Calculated properties

Task: estimate the DFT (r2SCAN) result for Mg16MnAl12 in Cm.
Answer: mean Bader charge (Mg) 1.39 e, mean Bader charge (Mn) -0.88 e and mean Bader charge (Al) -1.78 e